Computed values

When the etch step (*O)2SiF2 + HF(g) + HF(g) → (*O)SiF3 + *OH + HF(g) (HF breaking the Si-O back bond, with a second HF as the proton's relay; once the site has reacted with 1 HF) on α-cristobalite SiO2(101) with 4.9 single silanols per nm² (1.63 nm² cell) is calculated with RPBE//r2SCAN+rVV10 (remark: not checked against measurements), the co-adsorption energy of both molecules before reaction (negative if bound) is -0.67 eV, the energy of the separated products relative to the separated reactants is -0.03 eV, the energy of the separated products relative to the separated reactants, at the most favourable site found is -0.29 eV, the reaction energy before product desorption, relative to the separated reactants is -0.25 eV and the energy change on desorption of the gaseous product is 0.22 eV.